Computed values

[r²SCAN+rVV10] Al2PAs [R3m], neutral As vacancy (V_As), in-plane biaxial strain of +1.2%, (0001) orientation (pseudocubic {111}), 28-atom simulation cell: net spin moment of the cell = 1 μB, largest spin moment on one atom = 0.135 μB
[GGA-PBEsol] SnSb2Te4, Al-on-Sn substitution (Al_Sn) in a sheet, in-plane biaxial strain ε = +1%, substitution fraction 1/4 (remark: doubtful: the moment doesn't fit the electron count, so bands are partly filled on this k-mesh): net spin moment of the cell = 0.778 μB, largest spin moment on one atom = 0.088 μB
[HSEsol] Al2CO [Ima2], As substituting for O (site 2 of 2), 1 in 8 (remark: doubtful): net spin moment of the cell = 0.002 μB, largest spin moment on one atom = 0.000 μB
[GGA-PBEsol] 2H-copper gallium oxide [P6_3/mmc], F-on-O substitution (F_O), 25% F doping (remark: doubtful): net spin moment of the cell = 0.140 μB, largest spin moment on one atom = 0.054 μB
[r²SCAN] magnesium zinc oxide (MgZn4O5) [I4/mmm], Cu-on-Zn substitution (Cu_Zn) (site 2 of 2), 1 of 20 replaced: net spin moment of the cell = 1 μB, largest spin moment on one atom = 0.661 μB
[r²SCAN] CdHgSTe [R3m], Ag-on-Cd substitution (Ag_Cd), 1 of 7 replaced (remark: doubtful): net spin moment of the cell = 0.007 μB, largest spin moment on one atom = 0.001 μB
[GGA-PBEsol] Cd2Zn2S3Se [P3m1], neutral Cd vacancy (V_Cd) (site 2 of 2), 32 atoms per supercell (remark: doubtful: the moment doesn't fit the electron count, so bands are partly filled on this k-mesh): net spin moment of the cell = 0.783 μB, largest spin moment on one atom = 0.088 μB
[GGA-PBEsol] cubic BaF2 [Fm-3m], neutral Ba vacancy, 24-atom cell (remark: doubtful): net spin moment of the cell = 2 μB
[GGA-PBEsol] tetragonal spinel LiZnNbO4 [P4322], W substituting for Nb, 1 in 4 (remark: doubtful): net spin moment of the cell = 0.313 μB, largest spin moment on one atom = 0.167 μB
[PBE+D3(BJ)] hafnium titanium sulfide (Hf3TiS8) [P2/m], neutral S vacancy (V_S) (site 1 of 4), 24 atoms per supercell (remark: doubtful: the moment doesn't fit the electron count, so bands are partly filled on this k-mesh): net spin moment of the cell = 1.776 μB, largest spin moment on one atom = 0.546 μB
[LAK] NaScSe2O6 [Pnma], Hf substituting for Sc, 1 in 4: net spin moment of the cell = 1 μB, largest spin moment on one atom = 0.281 μB
[GGA-PBE] Ga2Al2PAs3 [P1], neutral Ga-on-As antisite defect (Ga_As) (site 3 of 3), 32 atoms per supercell (remark: doubtful: the moment doesn't fit the electron count, so bands are partly filled on this k-mesh): net spin moment of the cell = 1.7 μB, largest spin moment on one atom = 0.265 μB
[rev-vdW-DF2] indium aluminum gallium telluride (In2AlGaTe4) [P3m1], Zn-on-Al substitution (Zn_Al), 1 of 4 replaced (remark: doubtful: the moment doesn't fit the electron count, so bands are partly filled on this k-mesh): net spin moment of the cell = 0.538 μB, largest spin moment on one atom = 0.028 μB
[PBEsol+D3(BJ)] GaAl4P4As [Cm], neutral Al vacancy (V_Al) (site 4 of 4), 30 atoms per supercell (remark: doubtful: the moment doesn't fit the electron count, so bands are partly filled on this k-mesh): net spin moment of the cell = 1.42 μB, largest spin moment on one atom = 0.176 μB
[GGA-PBEsol] AsSbSTe2, neutral S-on-As antisite defect (S_As) in a sheet, with +1.5% equibiaxial in-plane strain applied to a 35-atom cell (remark: doubtful): net spin moment of the cell = 0.332 μB, largest spin moment on one atom = 0.048 μB
[GGA-PBEsol] HZO (HfZrO4) [Pc], neutral Hf vacancy (V_Hf), 24 atoms per supercell (remark: doubtful: the moment doesn't fit the electron count, so bands are partly filled on this k-mesh): net spin moment of the cell = 2.781 μB, largest spin moment on one atom = 0.459 μB
[DFT-LDA] sodium ferrate (Na2FeO4) [Cmcm], Mg-on-Na substitution (Mg_Na) (6-fold site), 25% Mg doping: net spin moment of the cell = 4.999 μB, largest spin moment on one atom = 1.799 μB
[PBE+D3] GeSi5N8 [Pm], Al-on-Si substitution (Al_Si) (site 4 of 5), 1 of 10 replaced (remark: doubtful: the moment doesn't fit the electron count, so bands are partly filled on this k-mesh): net spin moment of the cell = 0.662 μB, largest spin moment on one atom = 0.063 μB
[r²SCAN] indium gallium aluminum nitride (In2GaAlN4) [I-4], Hg-on-Ga substitution (Hg_Ga), 1 of 4 replaced (remark: doubtful): net spin moment of the cell = 0.333 μB, largest spin moment on one atom = 0.063 μB
[r²SCAN] Sc2GaN3 [P-3m1], Cd substituting for Ga, 1 in 4 (remark: doubtful: the moment doesn't fit the electron count, so bands are partly filled on this k-mesh): net spin moment of the cell = 0.577 μB, largest spin moment on one atom = 0.058 μB
[PBE+D3(BJ)] In4TeSeS2 [P3m1], Bi-on-Te substitution (Bi_Te), 1 of 4 replaced (remark: doubtful: the moment doesn't fit the electron count, so bands are partly filled on this k-mesh): net spin moment of the cell = 0.668 μB, largest spin moment on one atom = 0.184 μB
[DFT-LDA] CeAsS [P4/nmm], Se substituting for S, 25% Se (remark: doubtful): net spin moment of the cell = 2.362 μB
[r²SCAN] Ruddlesden–Popper potassium tetrafluoronickelate, neutral Ni vacancy (V_Ni), 28 atoms per supercell: net spin moment of the cell = 0.000 μB, largest spin moment on one atom = 1.719 μB
[PBE+D3(BJ)] Sn2GeS2Se4, As-on-Se substitution (As_Se) (site 1 of 4) in a sheet, 12.5% As doping (remark: doubtful): net spin moment of the cell = 0.000 μB, largest spin moment on one atom = 0.000 μB